First-principles data

When Y substituting for Ca in Ca2Pt3InAl4 [P-4m2] (12.5% Y) is calculated with DFT-r2SCAN, the density of states within about 0.4 eV of the Fermi energy is 0.451 states/eV per atom.

When the neutral V_N defect in Bi3Ca9N2 [P-3m1] (periodic cell with 28 atoms) is calculated with DFT-r2SCAN, the density of states within about 0.4 eV of the Fermi energy is 0.481 states/eV per atom.